## Pd9Au2Zn (space group P4/mmm), Ag substituting for Pd (site 2 of 4), 1 in 36
HSE06 results
density of states within about 0.4 eV of the Fermi level: 0.691 states/eV per atom

## AsIn₇PSb₅ (space group P1), Bi_Sb (site 4 of 5), 1 in 10
HSE06 results
remark: doubtful: it includes the strain energy of another functional's geometry
substitution energy: 0.43 eV